Calculated properties

monoclinic hafnium dioxide, (0 1 0) surface plane, t_film = 7.8 Å | DFT-HSE06 | conduction band minimum below the vacuum level 1.68 eV [lab value: HfO2 (phase not stated): electron affinity 2.7 eV]
tetragonal Ba₂RuNbO₆ (space group P4/mmm) | DFT-PBEsol | volume 13.1 A^3/atom
trigonal TaWMo₃P₅ (space group P3m1), neutral antisite Mo on the P sublattice (site 4 of 5), pure-element reservoirs, 30-atom supercell | DFT-r2SCAN (remark: doubtful: it includes the strain energy of another functional's geometry) | formation enthalpy 5.09 eV
rhombohedral Ru₂CoNiAl₄ (space group R3̄m), neutral antisite Al on the Co sublattice, pure-element reservoirs, 32-atom supercell | DFT-PBE | formation enthalpy 1.60 eV